First-principles data

At the BLYP level, tetragonal Ba2Nb5O9 in No. 123 shows a density of states within about 0.4 eV of the Fermi level of 0.213 states/eV per atom.

According to PBEsol, anticotunnite dimagnesium germanide (-1.6% biaxial strain in the (001) plane) has a density of states within about 0.4 eV of the Fermi level of 0.229 states/eV per atom, an energy relative to the unstrained cell of 3.682 meV/atom and a mean in-plane stress, positive in tension of -1.851 GPa.

According to BEEF-vdW, trigonal ordered Ga1.5Al1.5N2P in No. 156 has a density of states within about 0.4 eV of the Fermi level of 0.047 states/eV per atom.

According to PBEsol, monoclinic RuBi2O6 in No. 12 (+0.8% biaxial strain in the (100) plane) has a density of states within about 0.4 eV of the Fermi level of 0.345 states/eV per atom, an energy relative to the unstrained cell of 1.118 meV/atom and a mean in-plane stress, positive in tension of 1.939 GPa.